First-principles data

At the LAK on r2SCAN geometries level, interstitial H (charge 0; as H on metal; nearest metals In at 2.3 Å, In at 2.5 Å, In at 2.6 Å, Ga at 2.7 Å and In at 2.8 Å) in low-density amorphous structure of InGaZnO4 at 4.75 grams per cubic centimetre (remark: not checked against measurements; a learned potential made the glass; the structure isn't a minimum in HSE06; this form is never the stable one in HSE06) shows an In, Ga and H hyperfine-induced ESR width (SD of the full spectrum about its centre) of 34.2 mT, a square root of the second central moment of the full EPR spectrum due to In, Ga and H hyperfine interactions without the nucleus contributing most of 26.9 mT and a participation ratio (PR) of the spin density as a fraction of a roughly 170-atom cell of 0.027. At the r²SCAN level, an O vacancy holding one H (charge 0; as H on metal; the missing O was bonded to 3 In; nearest metals In at 2.1 Å, In at 2.5 Å, In at 2.5 Å, In at 3.3 Å and In at 3.6 Å) in amorphous form of In2O3 (remark: not checked against measurements; a learned potential made the glass; it may ionize in a larger cell; this form is never the stable one in HSE06) shows an In, Ga and H hyperfine-induced ESR width (SD of the full spectrum about its centre) of 514.9 mT, a square root of the second central moment of the full EPR spectrum due to In, Ga and H hyperfine interactions without the nucleus contributing most of 46.9 mT and a participation ratio (PR) of the spin density as a fraction of a roughly 180-atom cell of 0.034. According to r²SCAN, interstitial H (charge 0; with a neutral H atom or a hole on O) in amorphous phase of In-Ga-Zn-O with 2:1:1 cation stoichiometry (remark: not checked against measurements; a learned potential made the glass; such forms are almost never the stable ones; some sites ionize in HSE06) has a standard deviation of the full EPR spectrum due to In, Ga and H hyperfine coupling, averaged over 5 sites of 28.3 mT, an rms width of the whole ESR spectrum from In, Ga and H hyperfine splittings (smallest of 5 sites) of 18.5 mT, a second-moment width √M2 of the whole EPR spectrum from In, Ga and H hyperfine couplings (highest of 5 sites) of 59.6 mT and a 1σ scatter over 5 sites in the square root of the second central moment of the full ESR spectrum from In, Ga and H hyperfine splittings of 17.6 mT. According to HSE06 on r2SCAN geometries, an O vacancy (charge +1; the missing O was bonded to 4 In; nearest metals In at 2.0 Å, In at 2.3 Å, In at 2.4 Å, In at 2.8 Å and Zn at 3.7 Å) in amorphous indium zinc oxide with an atomic In:Zn ratio of 2:1 (remark: not checked against measurements; a learned potential made the glass; the structure isn't a minimum in HSE06; it may ionize in a larger cell; this form is never the stable one in HSE06) has an In, Ga and H hyperfine-induced ESR width (SD of the full spectrum about its centre) of 428.4 mT, a square root of the second central moment of the full EPR spectrum due to In, Ga and H hyperfine interactions without the nucleus contributing most of 17.3 mT and a participation ratio (PR) of the spin density as a fraction of a roughly 170-atom cell of 0.029.